First-principles data

tetragonal TaTiSi (space group P4/nbm, No. 125), 2/2 superlattice | PET-MAD-S 1.6 (machine-learned potential) | ΔEf -0.69 eV atom⁻¹